{"compound": "Ag₂GaMg₆", "space_group": "P3̄m1", "system": "neutral Ag_Mg center (next to 4 Ag, 3 Ga and 7 Mg), 36-site supercell, all Δμ = 0 relative to the elemental phases", "method": "r²SCAN", "formation enthalpy [eV]": 0.36}
{"compound": "Co₆NbW", "space_group": "P6̄m2", "system": "neutral V_Co center (site 2 of 2), 24-site supercell, all Δμ = 0 relative to the elemental phases", "method": "BEEF-vdW", "remark": "doubtful: it includes the strain energy of another functional's geometry", "formation enthalpy [eV]": 1.73}
{"compound": "AuBa₂Sr₆", "space_group": "Fm3̄m", "system": "neutral V_Sr center, 36-site supercell, all Δμ = 0 relative to the elemental phases", "method": "r2SCAN+D4", "formation enthalpy [eV]": 1.43}
{"compound": "BeGeNa₂Se₄", "space_group": "I4̄", "system": "neutral Se_Na center (site 2 of 2), 32-site supercell, all Δμ = 0 relative to the elemental phases", "method": "LDA", "remark": "doubtful: it includes the strain energy of another functional's geometry", "formation enthalpy [eV]": 3.49}
{"compound": "Hf3ZrO8", "space_group": "Pmm2", "system": "neutral O vacancy (site 3 of 6), 24-atom cell, from the pure elements", "method": "PBEsol", "formation enthalpy [eV]": 6.28}
{"compound": "ordered In₀.₇₅Ga₀.₂₅Se₀.₅S₀.₅", "space_group": "P3m1", "system": "neutral V_In center (site 5 of 6), 48-site supercell, all Δμ = 0 relative to the elemental phases", "method": "HSE06+D3(BJ)", "remark": "doubtful: it includes the strain energy of another functional's geometry", "formation enthalpy [eV]": 3.94}
{"compound": "In₃Sn₅", "space_group": "Pmmm", "system": "neutral Snᵢ center, 32-atom simulation cell, Sn-rich chemical potentials", "method": "r²SCAN", "remark": "doubtful: it includes the strain energy of another functional's geometry", "formation enthalpy [eV]": 1.18}
{"compound": "InS₄Sc₆", "space_group": "P2₁/m", "system": "neutral V_Sc center (6-fold site), 44-site supercell, all Δμ = 0 relative to the elemental phases", "method": "HSE06", "remark": "doubtful: it includes the strain energy of another functional's geometry", "formation enthalpy [eV]": 1.07}
{"compound": "Hf₃Ir₁₂Sc", "space_group": "P4/mmm", "system": "neutral V_Ir center (site 4 of 5), 32-site supercell, all Δμ = 0 relative to the elemental phases", "method": "rev-vdW-DF2", "remark": "doubtful: it includes the strain energy of another functional's geometry", "formation enthalpy [eV]": 2.52}
{"compound": "In₃PtTi₁₂", "space_group": "P4/mmm", "system": "neutral V_Ti center (site 1 of 5), 32-site supercell, all Δμ = 0 relative to the elemental phases", "method": "SG4", "remark": "doubtful: it includes the strain energy of another functional's geometry", "formation enthalpy [eV]": 1.43}
{"compound": "BiIrO₄", "space_group": "P1̄", "system": "neutral V_Ir center, 36-site supercell, all Δμ = 0 relative to the elemental phases", "method": "r²SCAN", "remark": "doubtful", "formation enthalpy [eV]": 5.98}
{"compound": "ordered Cd₀.₂Hg₀.₆Zn₀.₂S", "space_group": "Cm", "system": "neutral Hᵢ center, 30-site supercell, all Δμ = 0 relative to the elemental phases", "method": "MS-PBEl", "remark": "doubtful: it includes the strain energy of another functional's geometry", "formation enthalpy [eV]": 1.15}
{"compound": "La₄NiPd", "space_group": "P4/mcc", "system": "neutral Laᵢ center, 24-site supercell, all Δμ = 0 relative to the elemental phases", "method": "r²SCAN", "remark": "doubtful: it includes the strain energy of another functional's geometry", "formation enthalpy [eV]": 1.67}
{"compound": "Zr5Ge2Sb", "space_group": "Fmmm", "system": "neutral Zr interstitial, 32-atom cell, from the pure elements", "method": "r²SCAN", "formation enthalpy [eV]": 4.29}
{"compound": "GePtTe", "space_group": "Pca2₁", "system": "neutral Te_Ge center, 24-site supercell, all Δμ = 0 relative to the elemental phases", "method": "rVV10", "remark": "doubtful: it includes the strain energy of another functional's geometry", "formation enthalpy [eV]": 1.54}
{"compound": "ordered Na₀.₅Li₀.₅BeAs", "space_group": "P3̄m1", "system": "neutral As_Be center, 54-site supercell, all Δμ = 0 relative to the elemental phases", "method": "r²SCAN", "remark": "doubtful", "formation enthalpy [eV]": 2.59}
{"compound": "Engel's salt (KMgH₉C₂O₁₀)", "system": "neutral V_O center (site 4 of 5), 46-site supercell, all Δμ = 0 relative to the elemental phases", "method": "PBEsol+D3", "remark": "doubtful: it includes the strain energy of another functional's geometry", "formation enthalpy [eV]": 4.84}
{"compound": "ordered K₀.₄Li₀.₆Br", "space_group": "C2/m", "system": "neutral V_Br center (site 3 of 3), 30-site supercell, all Δμ = 0 relative to the elemental phases", "method": "vdW-DF", "remark": "doubtful: it includes the strain energy of another functional's geometry", "formation enthalpy [eV]": 5.11}
{"compound": "Ba₃CaIr₂O₉", "space_group": "P3̄m1", "system": "neutral V_O center (next to 1 Ir), 30-site supercell, all Δμ = 0 relative to the elemental phases", "method": "HSE06", "remark": "doubtful: it includes the strain energy of another functional's geometry", "formation enthalpy [eV]": 2.69}
{"compound": "HfO₆PtSr₂", "space_group": "C2/m", "system": "neutral Ptᵢ center, 30-site supercell, all Δμ = 0 relative to the elemental phases", "method": "LDA", "remark": "doubtful: it includes the strain energy of another functional's geometry", "formation enthalpy [eV]": 4.97}
{"compound": "LaY2Fe9", "space_group": "R-3m", "system": "neutral Fe-on-Y antisite, 36-atom cell, from the pure elements", "method": "PET-OMat-S (machine-learned potential)", "formation enthalpy [eV]": 0.98}
{"compound": "Ga₄MgV₂", "space_group": "I4/mmm", "system": "neutral Vac_Ga center, 28-site supercell, all Δμ = 0 relative to the elemental phases", "method": "PBEsol", "formation enthalpy [eV]": 1.50}
{"compound": "ordered GaP₀.₃₇₅As₀.₆₂₅", "space_group": "R3m", "system": "neutral V_P center (site 2 of 3), 48-site supercell, all Δμ = 0 relative to the elemental phases", "method": "HSE06", "remark": "doubtful: it includes the strain energy of another functional's geometry", "formation enthalpy [eV]": 3.82}
{"compound": "RuSn", "space_group": "Pm-3m", "system": "neutral Sn vacancy, 32-atom cell, Sn-rich", "method": "MS-PBEl", "remark": "doubtful: it includes the strain energy of another functional's geometry", "formation enthalpy [eV]": 1.62}
{"compound": "Fe₆GaGe", "space_group": "P6̄m2", "system": "neutral Nᵢ center, 24-site supercell, all Δμ = 0 relative to the elemental phases", "method": "PBEsol", "formation enthalpy [eV]": -0.51}
{"compound": "Ca₂Ge₄Pt₃Ta", "space_group": "P4̄m2", "system": "neutral V_Pt center (5-fold site), 30-site supercell, all Δμ = 0 relative to the elemental phases", "method": "PBEsol", "formation enthalpy [eV]": 1.74}
{"compound": "AgAuS₄", "space_group": "P2/c", "system": "neutral Ag_Au center, 24-site supercell, all Δμ = 0 relative to the elemental phases", "method": "HSE06", "remark": "doubtful: it includes the strain energy of another functional's geometry", "formation enthalpy [eV]": 0.56}
{"compound": "I", "space_group": "Cmcm", "system": "neutral V_I center (site 2 of 2), 32-site supercell, all Δμ = 0 relative to the elemental phases", "method": "PET-OMAD-S+D3(BJ) (machine-learned potential)", "remark": "doubtful: it relaxed to a cell whose proportions differ from the given one's by over 8%", "formation enthalpy [eV]": 0.86}
{"compound": "AgBa₂Ge₃Zn₄", "space_group": "P4̄m2", "system": "neutral V_Zn center (site 2 of 3), 40-site supercell, all Δμ = 0 relative to the elemental phases", "method": "r²SCAN", "formation enthalpy [eV]": 0.84}
{"compound": "Ru₄Si₃V", "space_group": "P4/mmm", "system": "neutral Vac_Si center (site 1 of 3), 32-site supercell, all Δμ = 0 relative to the elemental phases", "method": "PET-OMat-S (machine-learned potential)", "formation enthalpy [eV]": 0.43}
{"compound": "MgV4O10", "space_group": "P-1", "system": "neutral V vacancy (6-fold site), 30-atom cell, from the pure elements", "method": "r²SCAN", "formation enthalpy [eV]": 8.61}
{"compound": "Cd8S5SeTe2", "space_group": "Pmm2", "system": "neutral Se-on-Te antisite, 32-atom cell, from the pure elements", "method": "optB88-vdW", "remark": "doubtful: it includes the strain energy of another functional's geometry", "formation enthalpy [eV]": -0.68}